F on N's site next to In on Ga's site in wurtzite GaN (P63mc) (charge +1, spin 1/2, about Cs symmetry, nucleus: Ga with 4 N at 1.93 to 1.97 Å, 5.52 Å from the atom with the most spin, mean of 2 alike) was studied in PBEsol on HSE06 geometries (remark: this charge is never the stable one; the isotropic part lacks core polarization), where its isotropic hf interaction constant a of ⁶⁹Ga equals 26.8 MHz and its b(⁶⁹Ga) (axial hf term, A∥ = a + 2b) equals 1.17 MHz.
Sr on Ga's site in β-Ga2O3 (C2/m) (charge +2, spin 3/2, on the Ga site with 6 O at a mean 2.00 Å, about Cs symmetry, nucleus: Ga with 4 O at 1.83 to 1.92 Å, 4.67 Å from the atom with the most spin, mean of 2 alike) was studied in r²SCAN on HSE06 geometries (remark: a lower, rearranged state exists; a state with opposed spins is lower; the ground state is unsure; the isotropic part lacks core polarization; in a test radical the isotropic part was over 25% off the all-electron value), where its isotropic hf interaction constant a of ⁶⁹Ga equals -17.8 MHz and its b(⁶⁹Ga) (axial hf term, A∥ = a + 2b) equals 0.29 MHz.